F-terminated amorphous HfO$_2$ (6.7 F nm⁻²), Hf atom (bonded to 4 Cl, and to 2 F of the surface) of intact adsorbed HfCl4, coverage = 0.84/nm2 by HSE06 ΔSCF on r²SCAN+rVV10 geometries (remark: its lab check passed, but had no case like this; one small patch, and a learned potential made the glass; the surface is metastable, as it has a lower form; a bond of the surface opens; less sure for a transition metal in a compound) -> core-level Hf 4f7/2 binding-energy shift (relative to the substrate's own line) 1.04 eV